Simulation summary

Q: What does N12 give for SrZnGa (Imm2)?
A: The volume is 22.8 Å³/atom.

Q: What does PET-MAD-S 1.6 (machine-learned potential) give for Sc2Pd2CuAu (Amm2)?
A: The shear modulus (Hill average) is 38.77 GPa, the Young's modulus (Hill average) is 103.8 GPa, the Poisson's ratio (Hill average) is 0.339, the longitudinal speed of sound in a polycrystal is 4.136 km/s, the transverse speed of sound in a polycrystal is 2.043 km/s and the elastic Debye temperature is 266.7 K.

Task: estimate the DFT (PBEsol) result for Ag2HgSiO4 (Pmn2_1).
Answer: energy of formation -1.09 eV/atom

Task: estimate the WC result for Hf3NbC4 (P4/mmm).
Answer: energy of formation -0.92 eV/atom